Simulation summary

PBEsol on HSE06 geometries predicts that F on C's site next to Ti on Si's site in 4H-SiC in P63mc (4H polytype, charge 0, spin 1/2, on the hexagonal site of Si and the quasi-cubic site of C, about Cs symmetry, nucleus: Si with 3 C at 1.86 to 1.93 Å, 2.88 Å from the atom with the most spin, mean of 2 alike) (remark: the isotropic part lacks core polarization) has an isotropic ²⁹Si hyperfine parameter A_iso of -83.6 MHz and a b(²⁹Si) (A∥ = a + 2b) of -12.5 MHz.